First-principles data

We ran DD-PBE0 on PbTaNbV2O11 (R3m) and found that its calculated minimum direct band gap is 4.117 eV.
When zinc(II) selenide is calculated with DD-r²SCANH, the calculated minimum direct band gap is 2.601 eV. When it is measured, the band gap is 2.58 eV (298 K, direct).
When Pb2SeBr2 (R-3m) (-3.6% uniaxial strain along [1-100], other dimensions held) is calculated with HSE06, the calculated minimum direct band gap is 1.963 eV.
We ran HISS on Ag2CdPbS3Te (Cm) (remark: doubtful) and found that its calculated minimum direct band gap is 0.685 eV.
We ran r²SCAN on CH3N3O2S (P-1) and found that its calculated minimum direct band gap is 4.634 eV.
When C5H7N11O6 (P-1) (at 2 GPa) is calculated with DD-PBE0, the calculated minimum direct band gap is 4.406 eV.
When CH3F (P21/c) is calculated with HISS+SOC, the calculated minimum direct band gap is 10.03 eV.
When ordered In0.75Ga0.25P0.25As0.75 (P3m1) is calculated with HSE06, the calculated minimum direct band gap is 0.580 eV.